DFT results

Q: What does r²SCAN give for a (1 1 3) slab of CaBe2Ge2-type NdIr2Si2?
A: The surface energy σ is 1.8 J/m2.

Q: What does r²SCAN give for a (0001) slab of AgTi12B6O6N6 (P-62m, No. 189)?
A: The surface energy σ is 0.4 J/m2.

Q: What does r2SCAN+rVV10 give for a (2 1 0) slab of Ca3SbO (Pm-3m, No. 221)?
A: The surface energy σ is 0.5 J/m2.

Task: estimate the r²SCAN result for a (01-15) slab of AlRhO3 (R-3, No. 148).
Answer: surface energy σ 2.1 J/m2

Q: What does r2SCAN+rVV10 give for a (0 0 1) slab of Tl2CuVSe4 (Fddd, No. 70)?
A: The surface energy σ is 0.2 J/m2.

Q: What does r²SCAN give for a (1 0 0) slab of dititanium carbide (I4_1/amd, No. 141)?
A: The surface energy σ is 1.9 J/m2.

Q: What does r²SCAN give for a (0 1 0) slab of ZnBeTe2 (Pmn2_1, No. 31)?
A: The surface energy σ is 0.3 J/m2.

Q: What does r2SCAN+rVV10 give for the (010) surface of LiNb2S4 (Pnnm)?
A: The surface energy σ is 0.5 J/m2.

Task: estimate the r²SCAN result for a (1 0 5) slab of LaIr2Ge2 (I4/mmm, No. 139).
Answer: surface energy σ 1.2 J/m2

Q: What does r2SCAN+U give for a (1 0 0) slab of GeMoO4 (Cmmm, No. 65)?
A: The surface energy σ is 1.2 J/m2.

Q: What does r²SCAN give for a (1 0 1) slab of Y3Pd2 (P4/mbm, No. 127)?
A: The surface energy σ is 1.2 J/m2.

Q: What does r²SCAN give for a (0 0 1) slab of Cu2RhSiS4 (I-42m, No. 121)?
A: The surface energy σ is 0.5 J/m2.

Q: What does r2SCAN+rVV10 give for the (001) surface of AgCd2GaSe2S2 (Cm)?
A: The surface energy σ is 0.4 J/m2.

Task: estimate the r2SCAN+rVV10 result for a (1 0 -2) slab of hafnium triselenide (P2_1/m, No. 11).
Answer: surface energy σ 0.4 J/m2

Q: What does r²SCAN give for a (1 1 2) slab of Mg2Ni3Pt (Cmcm, No. 63)?
A: The surface energy σ is 1.6 J/m2.

Q: What does r2SCAN+rVV10 give for a (0 0 1) slab of Ni24Ge7S6 (P1, No. 1)?
A: The surface energy σ is 0.2 J/m2.